First-principles data

Calculations on Ag7Au4Sb(110) surface in C2/m (t_film = 11.2 Å) with HSE yield a DOS near E_F (about ±0.2 eV) of 0.213 states/eV per atom.